1. the aqueous cleavage of the Si-N bond of Si(NHSiH3)(NH2)2-NH2 (a cluster model of silicon nitride) by HF, 3 further explicit waters, etchant at 1 mol/L, associative path: ωB97M-V/C-PCM//B3LYP-D4 (remark: this method missed its lab check; ωB97M-V's Si-N barriers are far below those from measured etch rates) Gibbs energy barrier at 25 °C (largest rise from the reactants or any minimum reached first, even off the path) 21.6 kJ/mol